Calculated properties

Crystal; Space group; Case; Method; Result
MoNi; Pmma; -; r²SCAN; E_f 0.02 eV per atom
tetragonal magnesium tantalate; P4₂/mnm; -0.8% strain applied along the [110] axis; HSE06; mean ε_trans 0.109 %
monoclinic Ag1 O3 Se1; P2₁/m; +4.5% (001) biaxial strain, out-of-plane dimension fixed; PBEsol; "total energy per atom referenced to zero strain 22.59 meV/atom; mean in-plane normal stress in the tension-positive convention 5.636 GPa"
beta-MoB; Cmcm; +2.4% biaxial strain in the (100) plane; WC; "electronic density of states near the Fermi level (within about 0.2 eV) 0.479 states/eV per atom; mean Fermi speed 5.672 10⁵ m/s"